cubic C1 Ta1 (Fm-3m, cubic), vacancy-assisted Be migration, replacing carbon, with a carbon-site vacancy as its partner; r²SCAN (remark: this method missed its lab check); activation energy of diffusion at a fixed vacancy concentration 2.76 eV
cubic C1 Nb1 (Fm-3m, cubic), vacancy-assisted vanadium migration, replacing niobium, with a niobium-site vacancy as its partner; PBEsol on r²SCAN geometries (remark: the same calculation in r2SCAN missed its lab check; the ideal crystal is unstable in this method); activation energy of diffusion at a fixed vacancy concentration 4.78 eV
hexagonal C1 W1 (P-6m2, hexagonal), vacancy-assisted Sb migration, replacing carbon, with a carbon-site vacancy as its partner; r²SCAN (remark: this method missed its lab check); activation energy of diffusion at a fixed vacancy concentration 3.90 eV
cubic Co1 Si2 (Fm-3m, cubic), vacancy-assisted Ga migration, replacing silicon, with a silicon-site vacancy as its partner; PBEsol on r²SCAN geometries (remark: the same calculation in r2SCAN missed its lab check; a structure wasn't relaxed in its final electronic state; a saddle isn't fully relaxed; an upper bound); activation energy of diffusion at a fixed vacancy concentration 1.52 eV
cubic Al1 Rh1 (Pm-3m, cubic), vacancy-assisted W migration, replacing aluminum, with an aluminum-site vacancy as its partner; PBEsol on r²SCAN geometries (remark: the same calculation in r2SCAN missed its lab check); activation energy of diffusion at a fixed vacancy concentration 3.27 eV
tetragonal Al3 Ru2 (I4/mmm, tetragonal), vacancy-assisted Ag migration, replacing ruthenium, with a ruthenium-site vacancy as its partner; RPBE on r²SCAN geometries (remark: the same calculation in r2SCAN missed its lab check; an upper bound); activation energy of diffusion at a fixed vacancy concentration 2.86 eV
orthorhombic Si2 Zr1 (Cmcm, orthorhombic), vacancy-assisted Nb migration, Zr-site substitution with a V_Zr partner, c < a < b setting; r²SCAN (remark: this method missed its lab check); activation energy of diffusion at a fixed vacancy concentration 5.08 eV
cubic Al1 Os1 (Pm-3m, cubic), vacancy-assisted vanadium migration, replacing aluminum, with an aluminum-site vacancy as its partner; PBEsol on r²SCAN geometries (remark: the same calculation in r2SCAN missed its lab check; a lower, disordered structure isn't counted); activation energy of diffusion at a fixed vacancy concentration 4.65 eV
Ti3SiC2 (P63/mmc), Os migration by the vacancy mechanism, on Si's site, paired with a vacancy of Si; r²SCAN (remark: this method missed its lab check); activation energy of diffusion at a fixed vacancy concentration 0.81 eV
NbB2 (P6/mmm), Zr migration by the vacancy mechanism, on Nb's site, paired with a vacancy of Nb; optB86b-vdW on r²SCAN geometries (remark: the same calculation in r2SCAN missed its lab check); activation energy of diffusion at a fixed vacancy concentration 6.06 eV
tetragonal Mo1 Si2 (I4/mmm, tetragonal), vacancy-assisted Zr migration, replacing molybdenum, with a molybdenum-site vacancy as its partner; RPBE on r²SCAN geometries (remark: the same calculation in r2SCAN missed its lab check; may not be converged with the cell's size; an upper bound); activation energy of diffusion at a fixed vacancy concentration 5.55 eV
NbAl3 (I4/mmm), W migration by the vacancy mechanism, starting from W on Al's site and a vacancy of Al, whose lowest pair has W moved to Nb's site; RPBE on r²SCAN geometries (remark: the same calculation in r2SCAN missed its lab check; an upper bound); activation energy of diffusion at a fixed vacancy concentration 0.59 eV